Computed values

| formula | symmetry | system | functional | remark | result |
|---|---|---|---|---|---|
| luzonite-type Ga$_{0.75}$Al$_{0.25}$As | - | Mn interstitial, chemically ordered alloy, elemental reservoirs (Δμ$_i$ = 0 for all species) | rev-vdW-DF2 with HSE06 band edges | a lower state may be missing; not checked against measurements | formation energy with Fermi level in mid gap 2.25 eV; most stable charge with Fermi level in mid gap 2 e |
| wurtzite cadmium(II) selenide | - | Fe interstitial, using elemental reference phases for the atomic chemical potentials | r2SCAN+rVV10 with HSE06 band edges | a lower state may be missing; not checked against measurements | formation energy with Fermi level in mid gap 1.37 eV; most stable charge with Fermi level in mid gap 2 e |
| alpha-germanium(II) telluride | - | Pt interstitial, using elemental reference phases for the atomic chemical potentials | rev-vdW-DF2 with HSE06 band edges | a lower state may be missing; not checked against measurements | formation energy with Fermi level in mid gap 0.83 eV |
| galena (lead monosulfide) | - | P on the S site, using elemental reference phases for the atomic chemical potentials | rev-vdW-DF2 with HSE06 band edges | not checked against measurements | formation energy with Fermi level in mid gap 1.40 eV; most stable charge with Fermi level in mid gap -1 e |
| cubic ordered Ga$_{0.875}$Al$_{0.125}$As | F$\bar{4}$3m, #216 | W on the Al site, chemically ordered alloy, elemental reservoirs (Δμ$_i$ = 0 for all species) | r2SCAN with HSE06 band edges | not checked against measurements | formation energy with Fermi level in mid gap 3.71 eV; most stable charge with Fermi level in mid gap 1 e |
| cristobalite-like germanium(IV) selenide | I$\bar{4}$2d, #122 | Ag interstitial, using elemental reference phases for the atomic chemical potentials | HSE06 | a lower state may be missing; not checked against measurements | formation energy with Fermi level in mid gap 0.13 eV; most stable charge with Fermi level in mid gap 1 e; formation energy with Fermi level at valence band top (charge +1) -1.09 eV; formation energy with Fermi level at valence band top (charge -1) 2.86 eV |
| tetragonal zirconium(IV) silicate | I4$_1$/amd, #141 | Mo interstitial, using elemental reference phases for the atomic chemical potentials | r2SCAN with HSE06 band edges | a lower state may be missing; not checked against measurements | formation energy with Fermi level in mid gap 4.69 eV; most stable charge with Fermi level in mid gap 2 e |
| monoclinic BiSbTe$_3$ | P2/m, #10 | Br on the Te site, ordered alloy, 1e Wyckoff site, Sb2Bi4 coordination, average bond length 3.23 Å, chemical potentials of the pure elements | r2SCAN+rVV10 with HSE06 band edges | an unsure finite-size correction; not checked against measurements | formation energy with Fermi level in mid gap -0.55 eV; most stable charge with Fermi level in mid gap 1 e |
| cubic ordered Ga$_{0.75}$Al$_{0.25}$P | P$\bar{4}$3m, #215 | Be on the Ga site, chemically ordered alloy, elemental reservoirs (Δμ$_i$ = 0 for all species) | HSE06 | not checked against measurements | formation energy with Fermi level in mid gap 0.33 eV; most stable charge with Fermi level in mid gap -1 e; formation energy with Fermi level at valence band top (charge -1) 1.47 eV |
| monoclinic Al$_7$BN$_8$ | Cm, #8 | Mn on the B site, chemically ordered alloy, elemental reservoirs (Δμ$_i$ = 0 for all species) | rev-vdW-DF2 with HSE06 band edges | not checked against measurements | formation energy with Fermi level in mid gap 0.89 eV; most stable charge with Fermi level in mid gap -1 e |
| YAl3N4 | Cm | Pd on Y's site, an ordered alloy, with the pure elements as reservoirs | HSE06 | a hybrid suits this metal reservoir poorly; not checked against measurements | formation energy with Fermi level in mid gap 5.46 eV; most stable charge with Fermi level in mid gap -1 e; formation energy with Fermi level at valence band top (charge +3) 3.37 eV; formation energy with Fermi level at valence band top (charge +1) 4.34 eV; formation energy with Fermi level at valence band top (charge 0) 5.51 eV; formation energy with Fermi level at valence band top (charge -1) 7.33 eV |
| cubic boron monophosphide | - | Au on the B site, using elemental reference phases for the atomic chemical potentials | HSE06 | not checked against measurements | formation energy with Fermi level in mid gap 5.24 eV; most stable charge with Fermi level in mid gap 0.00 e; formation energy with Fermi level at valence band top (charge +2) 4.69 eV; formation energy with Fermi level at valence band top (charge +1) 4.70 eV; formation energy with Fermi level at valence band top (charge 0) 5.24 eV; formation energy with Fermi level at valence band top (charge -1) 6.39 eV |
| cubic ordered Mg$_{0.125}$Zn$_{0.875}$Se | F$\bar{4}$3m, #216 | Te on the Se site, ordered alloy, 16e site, 4 Zn neighbours at a mean 2.47 Å, pure elements as reservoirs | rev-vdW-DF2 with HSE06 band edges | not checked against measurements | formation energy with Fermi level in mid gap 0.72 eV; most stable charge with Fermi level in mid gap 0.00 e |
| alpha-quartz GeO2 | P3121 | Ag on Ge's site, with the pure elements as reservoirs | rev-vdW-DF2 with HSE06 band edges | not checked against measurements | formation energy with Fermi level in mid gap 7.73 eV; most stable charge with Fermi level in mid gap -1 e |
| cubic ordered In$_{0.25}$Al$_{0.75}$As | P$\bar{4}$3m, #215 | B on the Al site, chemically ordered alloy, elemental reservoirs (Δμ$_i$ = 0 for all species) | r2SCAN with HSE06 band edges | not checked against measurements | formation energy with Fermi level in mid gap 2.38 eV; most stable charge with Fermi level in mid gap 0.00 e |
| stibnite Sb2S3 | Pnma | K on Sb's site, on the 4c site with 6 S neighbours at a mean 2.84 Å, with the pure elements as reservoirs | rev-vdW-DF2 with HSE06 band edges | not checked against measurements | formation energy with Fermi level in mid gap -1.51 eV; most stable charge with Fermi level in mid gap -2 e |
| rhombohedral barium metatitanate | R3m, #160 | Ni on the Ba site, using elemental reference phases for the atomic chemical potentials | r2SCAN with HSE06 band edges | not checked against measurements | formation energy with Fermi level in mid gap 6.52 eV; most stable charge with Fermi level in mid gap 0.00 e |
| B4C | Cm | interstitial Ag, with the pure elements as reservoirs | r2SCAN with HSE06 band edges | a lower state may be missing; not checked against measurements | formation energy with Fermi level in mid gap 7.67 eV; most stable charge with Fermi level in mid gap 1 e |
| ferroelectric LiNbO3 | R3c | Au on Li's site, with the pure elements as reservoirs | HSE06 | not checked against measurements | formation energy with Fermi level in mid gap 5.78 eV; most stable charge with Fermi level in mid gap 0.00 e; formation energy with Fermi level at valence band top (charge +4) -2.86 eV; formation energy with Fermi level at valence band top (charge +2) 0.93 eV; formation energy with Fermi level at valence band top (charge 0) 5.78 eV |
| GaAlSb2 | P-4m2 | interstitial N, an ordered alloy, with the pure elements as reservoirs | r2SCAN+rVV10 with HSE06 band edges | a lower state may be missing; not checked against measurements | formation energy with Fermi level in mid gap 1.22 eV; most stable charge with Fermi level in mid gap 0.00 e |
| alpha-dibismuth tritelluride | - | Ar interstitial, using elemental reference phases for the atomic chemical potentials | HSE06 | a lower state may be missing; not checked against measurements | formation energy with Fermi level in mid gap 2.16 eV; most stable charge with Fermi level in mid gap 0.00 e; formation energy with Fermi level at valence band top (charge +2) 2.00 eV; formation energy with Fermi level at valence band top (charge 0) 2.16 eV |
| Ge4Se3S | P-1 | I on Se's site, an ordered alloy, on the 2i site with 3 Ge neighbours at a mean 2.57 Å, with the pure elements as reservoirs | HSE06 | not checked against measurements | formation energy with Fermi level in mid gap 0.92 eV; most stable charge with Fermi level in mid gap 1 e; formation energy with Fermi level at valence band top (charge +1) 0.19 eV; formation energy with Fermi level at valence band top (charge -1) 2.85 eV |
| 2H-molybdenum(IV) telluride | - | Ga on the Mo site, using elemental reference phases for the atomic chemical potentials | rev-vdW-DF2 with HSE06 band edges | not checked against measurements | formation energy with Fermi level in mid gap 2.69 eV; most stable charge with Fermi level in mid gap -1 e |
| monoclinic ordered In$_{0.125}$Al$_{0.875}$N | Cm, #8 | K on the Al site, atomically ordered alloy, substitution at the 2a Wyckoff site, 4 neighbouring N atoms, average site–N distance 1.91 Å, atoms exchanged with the pure elements | HSE06 | a lower state may be missing; not checked against measurements | formation energy with Fermi level in mid gap 7.78 eV; most stable charge with Fermi level in mid gap -2 e; formation energy with Fermi level at valence band top (charge +1) 8.15 eV; formation energy with Fermi level at valence band top (charge 0) 9.02 eV; formation energy with Fermi level at valence band top (charge -1) 10.38 eV; formation energy with Fermi level at valence band top (charge -2) 12.32 eV |